Task: estimate the transition-state theory on r2SCAN+rVV10 result for the reaction [C2HN3]H* + RuO4 → [C2HN3]ORuO2(OH)* at a full inhibitor layer of 1,2,4-triazole (bound by triazole + OH* → C2H2N3* + H2O; 3.4 per nm²), less one molecule per cell, on a-SiO2 with an OH site density of 4.1 sites/nm² (1.45 nm² cell, gas at 10 Pa) (remark: not checked against measurements; from a constrained structure, not a true saddle; one patch of a glass that a learned potential made; the slab has a lower form; with estimated vibrations).
Answer: log10 of the net rate per site in s⁻¹ at 150 °C, for this reaction in the absence of competing ones -6.0, log10 of the net rate per site in s⁻¹ at 250 °C, for this reaction in the absence of competing ones -4.9 and log10 of the net rate per site in s⁻¹ at 350 °C, for this reaction in the absence of competing ones -4.1